We ran DFT-r2SCAN on tetragonal Nb1 Ni12 Sb3 in P4/mmm, no. 123 and found that its mean Bader basin volume V$_{Bader}$ of Nb is 12.2 Å^3, its mean Bader basin volume V$_{Bader}$ of Ni is 11.5 Å^3 and its mean Bader basin volume V$_{Bader}$ of Sb is 16.5 Å^3.
When C20H31N8O11V3Zn2 in P1 is calculated with r2SCAN+rVV10, the E$_{hull}$ is 135 meV atom⁻¹, the cohesive energy (E$_{coh}$) is 4.76 eV per atom and the crystal density is 1.98 g/cm³.